{"compound": "AsH3 adsorbed on the bare (0001) facet of Co", "system": "molecular adsorption, coverage 1.19 nm⁻²", "method": "r²SCAN+rVV10", "remark": "at best metastable, as a reacted form is lower in r2SCAN+rVV10", "shortest bond from adsorbate As to surface Co [Å]": 2.31, "largest Δr(As–H) upon adsorption [Å]": -0.005}